SevenNet-0 (machine-learned potential) gives a neutral strontium vacancy in cubic Laves phase SrRh2 (24-atom host supercell, Sr-rich regime) a formation enthalpy of 2.70 eV.
MACE-MPA-0 (machine-learned potential) predicts that a neutral cobalt antisite on the titanium site in Ti3Co3Ge2Si [P3, no. 143] (pure-element reservoirs, 27-atom supercell) has a formation enthalpy of 1.64 eV.
GGA-PBEsol gives a neutral oxygen vacancy (site 1 of 4) in ordered Mg0.25Zn0.75O [Pm, no. 6] (pure-element reservoirs, 32-atom supercell) a formation enthalpy of 3.86 eV.
PET-OMAD-S (machine-learned potential) predicts that a neutral palladium vacancy (next to 6 Pd and 2 Zn) in La-Y-Pd-Zn compound LaYPd5Zn5 [P3m1, no. 156] (pure-element reservoirs, 36-atom supercell) has a formation enthalpy of 1.59 eV.
GGA-PBE gives a neutral indium antisite on the scandium site (site 1 of 2) in scandium indium gallium nitride (Sc2In2GaN5) [Cm, no. 8] (pure-element reservoirs, 30-atom supercell) (remark: doubtful: it includes the strain energy of another functional's geometry) a formation enthalpy of 4.52 eV.
LAK predicts that a neutral lithium vacancy (site 1 of 5) in Li4Mg2SiSn [Cmm2, no. 35] (pure-element reservoirs, 32-atom supercell) (remark: doubtful: it includes the strain energy of another functional's geometry) has a formation enthalpy of 0.17 eV.
MACE-MPA-0 (machine-learned potential) predicts that a neutral Ba vacancy in Ba2TiTaO6 [P4/mmm] (30-atom cell, from the pure elements) has a formation enthalpy of 2.22 eV.
PBE+D3(BJ) predicts that a neutral indium vacancy in indium gallium aluminum arsenide (InGa2AlAs4) [R3m, no. 160] (pure-element reservoirs, 32-atom supercell) (remark: doubtful: it includes the strain energy of another functional's geometry) has a formation enthalpy of 2.98 eV.
PW91 predicts that a neutral selenium vacancy in Cd3S2Se [P31m, no. 157] (pure-element reservoirs, 36-atom supercell) (remark: doubtful: it includes the strain energy of another functional's geometry) has a formation enthalpy of 2.12 eV.
PET-MAD-S 1.6 (machine-learned potential) gives a neutral tungsten vacancy in TaWS2Se2 [P3m1, no. 156] (pure-element reservoirs, 24-atom supercell) (remark: doubtful: it includes the strain energy of another functional's geometry) a formation enthalpy of 4.55 eV.
GGA-PBE predicts that a neutral nitrogen vacancy in zirconium nitride [P6_3/mmc, no. 194] (36-atom host supercell, N-rich regime) (remark: doubtful: it includes the strain energy of another functional's geometry) has a formation enthalpy of 3.33 eV.
GGA-PBEsol gives a neutral aluminum vacancy (site 2 of 2) in gallium aluminum nitride (Ga2AlN3) [P3m1, no. 156] (pure-element reservoirs, 48-atom supercell) (remark: doubtful) a formation enthalpy of 9.22 eV.
PBE+D3(BJ) gives a neutral sulfur antisite on the selenium site (site 2 of 5) in Sn3SSe5 [P3m1, no. 156] (pure-element reservoirs, 36-atom supercell) a formation enthalpy of -0.28 eV.
MACE-MPA-0 (machine-learned potential) predicts that a neutral aluminum vacancy (site 2 of 3) in zinc indium aluminum oxide (Zn2InAl3O8) [Cm, no. 8] (pure-element reservoirs, 28-atom supercell) has a formation enthalpy of 10.82 eV.
SevenNet-0 (machine-learned potential) predicts that a neutral sodium vacancy (6-fold site) in sodium tetrasulfide [I-42d, no. 122] (24-atom host supercell, Na-rich regime) has a formation enthalpy of 1.92 eV.
PET-OMat-S (machine-learned potential) gives a neutral arsenic antisite on the gallium site in GaAlNAs [P3m1, no. 156] (pure-element reservoirs, 36-atom supercell) a formation enthalpy of 1.54 eV.
GGA-PBEsol gives a neutral titanium vacancy (site 2 of 2) in ordered Hf0.2Ti0.8N [C2/m, no. 12] (pure-element reservoirs, 30-atom supercell) a formation enthalpy of 3.34 eV.
MACE-MPA-0+D3(BJ) (machine-learned potential) gives a neutral mercury vacancy (site 2 of 4) in HgZnSSe [R3m, no. 160] (pure-element reservoirs, 48-atom supercell) a formation enthalpy of 0.94 eV.
DFT-LDA gives a neutral magnesium antisite on the gold site in Mg-Au-Ag compound Mg6AuAg [P4/mmm, no. 123] (pure-element reservoirs, 32-atom supercell) (remark: doubtful: it includes the strain energy of another functional's geometry) a formation enthalpy of 1.69 eV.
DFT-LDA gives a neutral arsenic vacancy in InAlAsSb [P3m1, no. 156] (pure-element reservoirs, 36-atom supercell) (remark: doubtful) a formation enthalpy of 2.06 eV.
GGA-PBE gives a neutral Au-on-Zn antisite in AuLiZn2 [Fm-3m] (32-atom cell, from the pure elements) a formation enthalpy of 0.07 eV.
GGA-PBE gives a neutral oxygen vacancy (site 1 of 4) in sodium lithium yttrium oxide (NaLiY2O4) [P2_1, no. 4] (pure-element reservoirs, 32-atom supercell) (remark: doubtful: it includes the strain energy of another functional's geometry) a formation enthalpy of 6.46 eV.
GGA-PBE gives a neutral platinum antisite on the scandium site in half-Heusler ScPtSb [F-43m, no. 216] (pure-element reservoirs, 24-atom supercell) a formation enthalpy of 4.24 eV.
r²SCAN gives a neutral aluminum vacancy in wurtzite aluminum phosphide (36-atom host supercell, Al-rich regime) (remark: doubtful: it includes the strain energy of another functional's geometry) a formation enthalpy of 5.51 eV.